DFT results

At the r2SCAN meta-GGA level, a near-interface Si dangling bond (3 × C back bonds) with CH₃ added, SiO₂ on polar 4H-SiC faces (0.8 Å into the 4H-SiC from interface 1, the Si face, (0001), of 4H-SiC against SiO2) (remark: one site in one model; the site was built around H, so may be tight; a lower structure may be missing; its depth differs with its charge; not checked against measurements) shows an EB vs. free CH₃ radical, positive if bound, constant charge 0 of 1.58 eV, a binding energy (positive if bound) relative to a free CH3 radical (Fermi level at the VBM of 4H-SiC) of 0.31 eV, a binding energy (positive if bound) relative to a free CH3 radical (Fermi level at mid-gap of 4H-SiC) of 1.58 eV and a binding energy (positive if bound) relative to a free CH3 radical (Fermi level at the CBM of 4H-SiC) of 1.58 eV.